Computed values

formula  symmetry  system  functional  remark  result
α-quartz SiO2  P3221  Mg on Si's site next to interstitial Cu, charge -1, atom: Mg with 4 O at 1.85 to 1.95 Å, part of the defect  PBEsol ΔSCF on r2SCAN geometries  such values missed their lab check, which had only other elements; the frozen core may make Mg's shifts 10 to 20% too large  Mg 2p binding energy minus that of magnesium substituting for silicon in charge state -2 1.44 eV
cubic Sc₂O₃  -  N dopant on an O site next to a Mg dopant on a Sc site, charge 0, on the Sc site with 6 O at 2.08 to 2.16 Å, atom: Mg with 5 O at 1.97 to 2.14 Å, part of the defect  PBEsol ΔSCF on r2SCAN geometries  such values missed their lab check, which had only other elements; the frozen core may make Mg's shifts 10 to 20% too large  Mg 2p binding energy minus that of magnesium substituting for scandium in charge state -1 0.21 eV
GaP  -  N dopant on a P site next to a Mg dopant on a Ga site, charge -1, atom: Mg with 1 N at 2.11 Å and 3 P at 2.52 Å, part of the defect  HSE06 ΔSCF on r2SCAN geometries  such values missed their lab check, which had only other elements; one k-point can split like atoms by about 0.3 eV; the frozen core may make Mg's shifts 10 to 20% too large  Mg 2p binding energy minus that of magnesium substituting for gallium in charge state -1 0.56 eV
rhombohedral LaAlO3  R-3c  Mg on Al's site next to N on O's site, charge +2, atom: Mg with 5 O at 1.93 to 1.99 Å, part of the defect  HSE06 ΔSCF on r2SCAN geometries  such values missed their lab check, which had only other elements; the frozen core may make Mg's shifts 10 to 20% too large  Mg 2p binding energy minus that of magnesium substituting for aluminum in charge state -1 0.80 eV
beta-Si₃N₄  -  Si on the N site next to a Mg dopant on a Si site, charge -1, on the N site with 3 Si at 1.73 Å, atom: Mg with 4 N at 1.92 to 2.50 Å and 1 Si at 2.50 Å, part of the defect  PBEsol ΔSCF on r2SCAN geometries  such values missed their lab check, which had only other elements; the frozen core may make Mg's shifts 10 to 20% too large  Mg 2p binding energy minus that of magnesium substituting for silicon in charge state -2 1.14 eV
MgO  Fm-3m  Li on Mg's site next to a vacancy of O, charge +1, atom: Mg with 5 O at 1.96 to 2.07 Å, 2.3 Å from the defect  HSE06 ΔSCF on r2SCAN geometries  such values missed their lab check, which had only other elements; the frozen core may make Mg's shifts 10 to 20% too large  ΔEB(Mg 2p) relative to the perfect crystal 0.74 eV